Relaxed structures from a DFT study of C2 adsorbed on Al-terminated D023-ZrAl3(110)

They can include metastable forms and reference structures, such as a clean host or a free molecule. Learned potentials proposed many of the starting structures, and made any amorphous part.

A slab (Al66C2Zr18), relaxed in rev-vdW-DF2 with the first 48 atoms held:
86
Lattice="12.1265 0 0 -0.2084 12.1247 0 0 0 22.5" pbc="T T F"
Al 6.063 0 6
Al 0.993 1.01 6
Al 8.05 2.021 6
Al 2.979 3.031 6
Al 10.036 4.042 6
Al 4.966 5.052 6
Al -0.104 6.062 6
Al 6.952 7.073 6
Al 1.882 8.083 6
Al 8.938 9.094 6
Al 3.869 10.104 6
Al 10.925 11.114 6
Al 3.529 0.505 7.417
Zr 10.662 1.439 7.417
Zr 5.437 2.602 7.417
Al 0.444 3.537 7.417
Al 7.502 4.546 7.417
Zr 2.508 5.481 7.417
Zr 9.41 6.644 7.417
Al 4.416 7.579 7.417
Al 11.474 8.588 7.417
Zr 6.481 9.523 7.417
Zr 1.256 10.685 7.417
Al 8.389 11.62 7.417
Al 6.063 0 8.834
Al 0.993 1.01 8.834
Al 8.05 2.021 8.834
Al 2.979 3.031 8.834
Al 10.036 4.042 8.834
Al 4.966 5.052 8.834
Al -0.104 6.062 8.834
Al 6.952 7.073 8.834
Al 1.882 8.083 8.834
Al 8.938 9.094 8.834
Al 3.869 10.104 8.834
Al 10.925 11.114 8.834
Zr 3.451 0.581 10.25
Al 10.584 1.516 10.25
Al 5.515 2.525 10.25
Zr 0.522 3.46 10.25
Zr 7.423 4.623 10.25
Al 2.43 5.558 10.25
Al 9.488 6.567 10.25
Zr 4.495 7.502 10.25
Zr 11.396 8.665 10.25
Al 6.403 9.599 10.25
Al 1.334 10.608 10.25
Zr 8.467 11.543 10.25
Al 8.049 2.03 11.587
Al 10.056 4.037 11.645
Al -0.099 6.042 11.645
Al 1.873 8.083 11.587
Al 3.879 10.105 11.587
Al 5.854 12.114 11.587
Al 0.996 1.038 11.727
Al 2.952 3.028 11.726
Al 4.963 5.056 11.713
Al 6.928 7.049 11.739
Al 8.962 9.118 11.739
Al 10.921 11.117 11.713
Zr 9.432 6.622 12.944
Zr 5.418 2.565 13.037
Zr 1.293 10.705 13.037
Zr 10.646 1.449 13.087
Zr 2.499 5.497 13.086
Zr 6.526 9.479 13.111
Al 7.431 4.539 13.258
Al 11.481 8.658 13.257
Al 3.461 0.571 13.445
Al 0.44 3.541 13.419
Al 4.515 7.487 13.457
Al 8.482 11.524 13.458
Al 8.012 1.997 14.246
Al 1.906 8.12 14.246
Al 3.899 10.094 14.244
Al 5.865 12.095 14.244
Al 9.928 4.052 14.411
Al 12.011 6.17 14.411
Al 5.012 5.029 14.538
Al 10.95 11.069 14.538
Al 0.998 1.044 14.553
Al 2.946 3.026 14.553
Al 7.104 7.004 14.717
Al 9.009 8.941 14.721
C 10.134 5.931 15.184
C 9.164 6.891 15.258

A slab (Al66C2Zr18), relaxed in rev-vdW-DF2 with the first 48 atoms held:
86
Lattice="12.1265 0 0 -0.2084 12.1247 0 0 0 22.5" pbc="T T F"
Al 6.063 0 6
Al 0.993 1.01 6
Al 8.05 2.021 6
Al 2.979 3.031 6
Al 10.036 4.042 6
Al 4.966 5.052 6
Al -0.104 6.062 6
Al 6.952 7.073 6
Al 1.882 8.083 6
Al 8.938 9.094 6
Al 3.869 10.104 6
Al 10.925 11.114 6
Al 3.529 0.505 7.417
Zr 10.662 1.439 7.417
Zr 5.437 2.602 7.417
Al 0.444 3.537 7.417
Al 7.502 4.546 7.417
Zr 2.508 5.481 7.417
Zr 9.41 6.644 7.417
Al 4.416 7.579 7.417
Al 11.474 8.588 7.417
Zr 6.481 9.523 7.417
Zr 1.256 10.685 7.417
Al 8.389 11.62 7.417
Al 6.063 0 8.834
Al 0.993 1.01 8.834
Al 8.05 2.021 8.834
Al 2.979 3.031 8.834
Al 10.036 4.042 8.834
Al 4.966 5.052 8.834
Al -0.104 6.062 8.834
Al 6.952 7.073 8.834
Al 1.882 8.083 8.834
Al 8.938 9.094 8.834
Al 3.869 10.104 8.834
Al 10.925 11.114 8.834
Zr 3.451 0.581 10.25
Al 10.584 1.516 10.25
Al 5.515 2.525 10.25
Zr 0.522 3.46 10.25
Zr 7.423 4.623 10.25
Al 2.43 5.558 10.25
Al 9.488 6.567 10.25
Zr 4.495 7.502 10.25
Zr 11.396 8.665 10.25
Al 6.403 9.599 10.25
Al 1.334 10.608 10.25
Zr 8.467 11.543 10.25
Al 6.077 0.001 11.643
Al 8.044 2.014 11.632
Al 10.036 4.044 11.583
Al -0.099 6.06 11.59
Al 1.878 8.067 11.591
Al 3.877 10.101 11.593
Al 1.003 1.022 11.722
Al 2.96 3.023 11.701
Al 6.952 7.073 11.707
Al 8.944 9.119 11.723
Al 10.906 11.104 11.719
Al 4.995 5.064 11.756
Zr 5.443 2.567 12.981
Zr 9.441 6.663 13.038
Zr 1.248 10.652 13.042
Zr 10.647 1.451 13.056
Zr 2.544 5.446 13.118
Zr 6.47 9.528 13.09
Al 7.531 4.598 13.213
Al 3.429 0.551 13.362
Al 0.488 3.476 13.372
Al 11.408 8.656 13.44
Al 8.409 11.59 13.384
Al 4.501 7.509 13.451
Al 10.062 4.084 14.244
Al -0.081 6.068 14.243
Al 8.149 2.099 14.333
Al 1.89 8.067 14.254
Al 3.83 10.113 14.254
Al 5.979 0.009 14.386
Al 0.98 0.998 14.533
Al 2.902 2.996 14.525
Al 6.965 7.008 14.531
Al 10.894 11.111 14.544
Al 8.947 9.118 14.557
Al 5.12 4.846 14.78
C 6.319 1.816 15.224
C 5.845 3.045 15.298

A slab (Al66C2Zr18), relaxed in rev-vdW-DF2 with the first 48 atoms held:
86
Lattice="12.1265 0 0 -0.2084 12.1247 0 0 0 22.5" pbc="T T F"
Al 6.063 0 6
Al 0.993 1.01 6
Al 8.05 2.021 6
Al 2.979 3.031 6
Al 10.036 4.042 6
Al 4.966 5.052 6
Al -0.104 6.062 6
Al 6.952 7.073 6
Al 1.882 8.083 6
Al 8.938 9.094 6
Al 3.869 10.104 6
Al 10.925 11.114 6
Al 3.529 0.505 7.417
Zr 10.662 1.439 7.417
Zr 5.437 2.602 7.417
Al 0.444 3.537 7.417
Al 7.502 4.546 7.417
Zr 2.508 5.481 7.417
Zr 9.41 6.644 7.417
Al 4.416 7.579 7.417
Al 11.474 8.588 7.417
Zr 6.481 9.523 7.417
Zr 1.256 10.685 7.417
Al 8.389 11.62 7.417
Al 6.063 0 8.834
Al 0.993 1.01 8.834
Al 8.05 2.021 8.834
Al 2.979 3.031 8.834
Al 10.036 4.042 8.834
Al 4.966 5.052 8.834
Al -0.104 6.062 8.834
Al 6.952 7.073 8.834
Al 1.882 8.083 8.834
Al 8.938 9.094 8.834
Al 3.869 10.104 8.834
Al 10.925 11.114 8.834
Zr 3.451 0.581 10.25
Al 10.584 1.516 10.25
Al 5.515 2.525 10.25
Zr 0.522 3.46 10.25
Zr 7.423 4.623 10.25
Al 2.43 5.558 10.25
Al 9.488 6.567 10.25
Zr 4.495 7.502 10.25
Zr 11.396 8.665 10.25
Al 6.403 9.599 10.25
Al 1.334 10.608 10.25
Zr 8.467 11.543 10.25
Al 6.071 0.009 11.576
Al 8.045 2.027 11.641
Al 10.038 4.043 11.563
Al 12.018 6.062 11.586
Al 1.873 8.087 11.582
Al 3.861 10.103 11.577
Al 1.019 1.03 11.716
Al 2.99 3.027 11.712
Al 6.953 7.088 11.674
Al 8.959 9.106 11.704
Al 10.924 11.103 11.71
Al 4.979 5.077 11.757
Zr 10.658 1.456 13.034
Zr 6.469 9.531 13.017
Zr 1.27 10.681 13.048
Zr 5.455 2.607 13.114
Zr 2.477 5.491 13.06
Zr 9.43 6.65 13.059
Al 0.481 3.489 13.325
Al 7.508 4.679 13.323
Al 4.467 7.564 13.323
Al 11.415 8.664 13.405
Al 8.47 11.496 13.351
Al 3.457 0.583 13.452
Al 10.102 4.05 14.221
Al -0.096 6.086 14.242
Al 1.876 8.101 14.241
Al 3.864 10.108 14.229
Al 5.861 12.06 14.214
Al 8.226 1.796 14.38
Al 0.969 1.028 14.535
Al 2.855 3.052 14.529
Al 6.963 7.132 14.483
Al 8.952 9.108 14.543
Al 10.923 11.116 14.541
Al 4.663 5.259 14.757
C 7.086 3.214 14.923
C 6.091 4.036 14.999

A slab (Al66C2Zr18), relaxed in rev-vdW-DF2 with the first 48 atoms held:
86
Lattice="12.1265 0 0 -0.2084 12.1247 0 0 0 22.5" pbc="T T F"
Al 6.063 0 6
Al 0.993 1.01 6
Al 8.05 2.021 6
Al 2.979 3.031 6
Al 10.036 4.042 6
Al 4.966 5.052 6
Al -0.104 6.062 6
Al 6.952 7.073 6
Al 1.882 8.083 6
Al 8.938 9.094 6
Al 3.869 10.104 6
Al 10.925 11.114 6
Al 3.529 0.505 7.417
Zr 10.662 1.439 7.417
Zr 5.437 2.602 7.417
Al 0.444 3.537 7.417
Al 7.502 4.546 7.417
Zr 2.508 5.481 7.417
Zr 9.41 6.644 7.417
Al 4.416 7.579 7.417
Al 11.474 8.588 7.417
Zr 6.481 9.523 7.417
Zr 1.256 10.685 7.417
Al 8.389 11.62 7.417
Al 6.063 0 8.834
Al 0.993 1.01 8.834
Al 8.05 2.021 8.834
Al 2.979 3.031 8.834
Al 10.036 4.042 8.834
Al 4.966 5.052 8.834
Al -0.104 6.062 8.834
Al 6.952 7.073 8.834
Al 1.882 8.083 8.834
Al 8.938 9.094 8.834
Al 3.869 10.104 8.834
Al 10.925 11.114 8.834
Zr 3.451 0.581 10.25
Al 10.584 1.516 10.25
Al 5.515 2.525 10.25
Zr 0.522 3.46 10.25
Zr 7.423 4.623 10.25
Al 2.43 5.558 10.25
Al 9.488 6.567 10.25
Zr 4.495 7.502 10.25
Zr 11.396 8.665 10.25
Al 6.403 9.599 10.25
Al 1.334 10.608 10.25
Zr 8.467 11.543 10.25
Al 8.046 2.014 11.575
Al 9.997 4.045 11.576
Al -0.102 6.063 11.609
Al 1.884 8.086 11.59
Al 3.859 10.104 11.592
Al 5.849 12.121 11.583
Al 0.994 1.035 11.732
Al 2.998 3.022 11.713
Al 4.963 5.077 11.726
Al 6.936 7.058 11.724
Al 8.944 9.11 11.723
Al 10.914 11.097 11.719
Zr 10.581 1.426 13.015
Zr 5.474 2.602 13.044
Zr 9.434 6.639 13.05
Zr 6.453 9.538 13.047
Zr 1.254 10.709 13.084
Al 0.298 3.495 13.178
Zr 2.46 5.453 13.169
Al 3.474 0.558 13.304
Al 7.481 4.612 13.34
Al 4.47 7.524 13.432
Al 11.393 8.685 13.411
Al 8.417 11.552 13.396
Al 8.041 2.018 14.233
Al 1.868 8.113 14.246
Al 5.855 12.123 14.244
Al 10.004 4.023 14.254
Al 11.975 6.132 14.291
Al 3.865 10.114 14.256
Al 5.107 5.114 14.542
Al 6.973 7.083 14.53
Al 8.923 9.104 14.545
Al 0.863 0.965 14.617
Al 10.854 11.11 14.561
Al 3.433 2.993 14.728
C 1.652 3.989 14.713
C 1.438 2.771 15.193
